Calculations on the V_O–Hᵢ center in α-aluminium oxide (charge -1, atom: Al with 1 H at 1.53 Å and 5 O at 1.87 to 2.01 Å, 1.5 Å from the defect) with HSE06 ΔSCF on r²SCAN geometries (remark: such values missed their lab check, which had only other elements) yield an Al 2p XPS chemical shift relative to the defect-free host of -1.20 eV.